Calculated properties

## film of B3 BeTe(110) on cubic SiGe(110)
r2SCAN+rVV10 results
work of interfacial separation: 1.80 J m-2
shortest film–substrate distance: 2.23 angstrom
interface dipole: -0.591 eV

## film of 3C-Ag(100) on tetragonal CaHI(001), fit 2
r2SCAN+rVV10 results
remark: this method failed a lab check: work of separation
work of interfacial separation: 0.377 J m-2

## R-3m BaGeF6(11-20) on I-42d CuGaS2(101)
r2SCAN+rVV10 results
work of interfacial separation: 0.230 J m-2
shortest film–substrate distance: 2.35 angstrom
interface dipole: -0.191 eV

## I4/mmm Ba2ZrS4(110) on I-42d CuGaSe2(101)
r2SCAN+rVV10 results
work of interfacial separation: 0.664 J m-2
shortest film–substrate distance: 2.19 angstrom
interface dipole: 0.0572 eV

## film of monoclinic Ba3P14(010) on cubic CaO(100)
r2SCAN+rVV10 results
work of interfacial separation: 0.267 J m-2
shortest film–substrate distance: 2.89 angstrom
interface dipole: 0.313 eV

## Fd-3m PrPt2(110) on Im-3m Ta(110)
r2SCAN+rVV10 results
work of interfacial separation: 4.14 J m-2
shortest film–substrate distance: 2.49 angstrom
CPD: -1.48 eV

## film of tetragonal TiAl3(101) on tetragonal Hf3Ge2(100), fit 2
r2SCAN+rVV10 results
work of interfacial separation: 3.45 J m-2
shortest film–substrate distance: 2.34 angstrom
CPD: 1.02 eV

## film of cubic CaS(100) on trigonal MgAl2C2(0001)
r2SCAN+rVV10 results
work of interfacial separation: 0.658 J m-2
shortest film–substrate distance: 2.50 angstrom
interface dipole: -0.897 eV

## Pmmn Cu3Al(100) on R-3m Sb(0001)
r2SCAN+rVV10 results
work of interfacial separation: 1.02 J m-2
shortest film–substrate distance: 2.68 angstrom
CPD: 0.720 eV

## film of cubic AlAs(110) on tetragonal ZnF2(100)
r2SCAN+rVV10 results
work of interfacial separation: 1.48 J m-2
shortest film–substrate distance: 1.76 angstrom
interface dipole: 0.0870 eV

## film of InSe(0001) [P6_3/mmc] on cubic InP(111)B
r2SCAN+rVV10 results
work of interfacial separation: 0.257 J m-2
shortest film–substrate distance: 3.56 angstrom
interface dipole: -0.155 eV

## P-3m1 CaMg2Sb2(0001) on R-3c Al2O3(01-12), fit 3
r2SCAN+rVV10 results
work of interfacial separation: 0.986 J m-2
shortest film–substrate distance: 2.02 angstrom
interface dipole: -0.0293 eV

## Fm-3m Rh(111) on P6/mmm LaCu2(0001)
r2SCAN+rVV10 results
work of interfacial separation: 3.71 J m-2
shortest film–substrate distance: 2.41 angstrom
CPD: 2.35 eV

## Fm-3m TaC(100) on Im-3m W(100)
r2SCAN+rVV10 results
work of interfacial separation: 6.53 J m-2
shortest film–substrate distance: 2.07 angstrom
CPD: -0.579 eV

## film of tetragonal MgF2(110) on trigonal HfSe2(0001)
r2SCAN+rVV10 results
work of interfacial separation: 0.237 J m-2
shortest film–substrate distance: 3.00 angstrom
interface dipole: -0.0624 eV

## film of fcc Cu(111) on monoclinic ZrSe3(001)
r2SCAN+rVV10 results
remark: this method failed a lab check: work of separation
work of interfacial separation: 1.18 J m-2

## film of monoclinic ZnAs2(100) on monoclinic As2Te3(001)
r2SCAN+rVV10 results
work of interfacial separation: 0.435 J m-2
shortest film–substrate distance: 2.58 angstrom
interface dipole: -0.226 eV

## P63/mmc Zr2InN(0001) on Cmcm YGe(111)
r2SCAN+rVV10 results
work of interfacial separation: 2.99 J m-2
shortest film–substrate distance: 2.69 angstrom
CPD: 0.798 eV

## film of cubic YSe(100) on hexagonal AuSn(10-11)
r2SCAN+rVV10 results
work of interfacial separation: 1.48 J m-2
shortest film–substrate distance: 2.79 angstrom
CPD: -2.06 eV

## P63/mmc TaS2(0001) on P63/mmc Hf(0001)
r2SCAN+rVV10 results
work of interfacial separation: 3.39 J m-2
shortest film–substrate distance: 2.51 angstrom
CPD: 1.49 eV

## film of cubic LaRh2(100) on fcc Cu(100), fit 3
r2SCAN+rVV10 results
work of interfacial separation: 2.94 J m-2
shortest film–substrate distance: 2.48 angstrom
CPD: -0.588 eV

## film of B3 BeTe(110) on rhombohedral AlF3(10-14)
r2SCAN+rVV10 results
work of interfacial separation: 0.745 J m-2
shortest film–substrate distance: 1.57 angstrom
interface dipole: -1.12 eV

## film of monoclinic Pt3Si(11-1) on Fe2P-type Pd2Si(11-21)
r2SCAN+rVV10 results
work of interfacial separation: 3.29 J m-2
shortest film–substrate distance: 2.34 angstrom
CPD: 0.307 eV

## film of A15 W(111) on rhombohedral Bi2Se3(0001)
r2SCAN+rVV10 results
remark: this method failed a lab check: work of separation
work of interfacial separation: 2.80 J m-2

## I4/mmm WSi2(001) on I4/mmm Hf3Te2(001)
r2SCAN+rVV10 results
work of interfacial separation: 0.577 J m-2
shortest film–substrate distance: 2.99 angstrom
CPD: 0.535 eV

## film of hexagonal AlN(10-10) on cubic AgSbF6(100)
r2SCAN+rVV10 results
work of interfacial separation: 1.12 J m-2
shortest film–substrate distance: 1.94 angstrom
interface dipole: 0.526 eV

## film of marcasite-type NiSb2(010) on orthorhombic PtSi(011)
r2SCAN+rVV10 results
work of interfacial separation: 1.47 J m-2
shortest film–substrate distance: 2.22 angstrom
CPD: -0.226 eV

## film of 3C-Ag(111) on corundum-type Mg4Nb2O9(0001)
r2SCAN+rVV10 results
remark: this method failed a lab check: work of separation
work of interfacial separation: 0.810 J m-2

## Pb(111) in contact with rutile-structured GeO2(110)
r2SCAN+rVV10 results
remark: this method failed a lab check: a work of adhesion's change between two substrates
work of separation (WoS): 0.650 J m-2
adhesion work (no more than twice the surface energy of the metal): 0.648 J m-2
contact angle (CA): 66.9 °

## film of tetragonal InGaSb2(112) [zincblende (110)] on trigonal HfS2(0001)
r2SCAN+rVV10 results
work of interfacial separation: 0.208 J m-2
shortest film–substrate distance: 3.47 angstrom
interface dipole: -0.461 eV

## P-3m1 Pd3P2S8(0001) on R-3m Sb2Te3(0001)
r2SCAN+rVV10 results
work of interfacial separation: 0.104 J m-2
shortest film–substrate distance: 3.33 angstrom
interface dipole: 0.0827 eV

## P63/mmc Zr(0001) on F-43m InP(111)A, fit 3
r2SCAN+rVV10 results
remark: this method failed a lab check: work of separation
work of interfacial separation: 2.94 J m-2